Q: What does PET-MAD-S 1.6+D3(BJ) (machine-learned potential) give for InGaS2 (space group P3m1) (remark: without LO-TO splitting)?
A: The highest optical phonon frequency at Γ is 331 1/cm.

Task: estimate the DFT-LDA result for the (11-20) AlGaPSb surface (space group P3m1, trigonal) (8.2 Å thick).
Answer: E_vac − E_CBM 4.10 eV

Task: estimate the DFT-LDA result for the (11-20) surface of CuPt-ordered InGaSb2 (space group R3m) (6.6 Å film).
Answer: WF 4.83 eV

Q: What does r2SCAN meta-GGA give for the Li(Cu) defect in intermetallic NiCuAl3 (space group P-3m1, trigonal) (1 in every 6 substituted)?
A: The substitution energy is 0.80 eV.

Task: estimate the r2SCAN meta-GGA result for InAlO3 (indium aluminum oxide) (space group R3c, rhombohedral).
Answer: length of lattice vector a 5.145 Å and c 13.32 Å

Task: estimate the DFT (PBEsol) result for the (11-20) Ge3PbSi2 surface (space group P3m1, trigonal) (8.3 Å thick) (remark: doubtful: the gap is so narrow that the bands may be crossed or inverted).
Answer: computed direct band gap 0.138 eV

Task: estimate the DFT-LDA result for the (010) GeO4Si surface (space group Cmmm, orthorhombic) (9.3 Å thick).
Answer: E_vac − E_CBM 6.12 eV

Q: What does DFT (PBEsol) give for the (001) facet of molybdenum tetraphosphide (MoP4) (space group C2/c, monoclinic) (8.1 Å thick)?
A: The WF is 4.84 eV.

Q: What does DFT (PBEsol) give for the (11-20) facet of MnCoGe (manganese cobalt germanide) (space group P63/mmc, hexagonal) (6.0 Å thick)?
A: The net magnetic moment μ is 1.20 μB per atom.

Task: estimate the DFT (PBE) result for the (10-11) facet of Ga3Ge2 (gallium germanide) (space group R-3m, rhombohedral) (10.5 Å thick).
Answer: E_surf 0.29 J/m2

Task: estimate the MACE-MPA-0 (machine-learned potential) result for the V(In)^{0} defect (site 2 of 2) in Sc2In2GaN5 (scandium indium gallium nitride) (space group R3m, rhombohedral) (30-atom cell, μ_i = μ_i(pure element)).
Answer: formation energy 1.56 eV

Task: estimate the DFT (PBEsol) result for the (001) surface of In (space group I-43d) (3.9 Å film).
Answer: WF 4.35 eV
Measurements on In (I4/mmm) find a work function of 4.1 eV.